monoclinic HfO₂, Nb–Zr complex (Nb_Hf–Zr_Hf), charge 0, spin 1/2, about C1 symmetry, nucleus: Nb with 7 O at 2.00 to 2.26 Å, part of the defect and with the most spin by HSE06 -> site spin magnetisation (Voronoi-cell integration) 0.773 electrons, Ns↑ − Ns↓ in the atom's PAW sphere 0.006 electrons, p-projected spin magnetization within the atom's PAW sphere 0.007 electrons, d-orbital spin population in the atom's PAW sphere 0.758 electrons